| formula | space group | functional | result |
|---|---|---|---|
| AcMnAsO6 | P312 | r2SCAN+U | effective mass of electrons 11.00 m_e |
| Ba₂Mg₁₂Ge₇ | P3̄ | HSE06 | calculated VBM–CBM gap 0.4 eV |
| VCu4Au5 | P4/mmm | r2SCAN | V/N 15 Å^3/atom |
| AgRuCl₆ | R3̄ | r2SCAN | convex hull distance ΔE_hull 0.0 meV atom⁻¹; atomization energy per atom 2.78 eV per atom; volumetric mass density 3.76 g/cm^3 |